Computed values

crystal  symmetry  system  method  result
InCoTeSe  P3m1  -  LDA  electronic density of states near the Fermi level (within about 0.2 eV) 0.407 states/eV per atom; average electron speed at the Fermi level 4.579 10⁵ m/s
Ru3Rh  P-6m2  -  GGA-PBE  electronic density of states near the Fermi level (within about 0.2 eV) 0.887 states/eV per atom; average electron speed at the Fermi level 5.184 10⁵ m/s
InBNP  P-6m2  -  rev-vdW-DF2  electronic density of states near the Fermi level (within about 0.2 eV) 0.864 states/eV per atom
AgCu3Ni2Sn2  Amm2  at 4 GPa  GGA-PBE  electronic density of states near the Fermi level (within about 0.2 eV) 0.441 states/eV per atom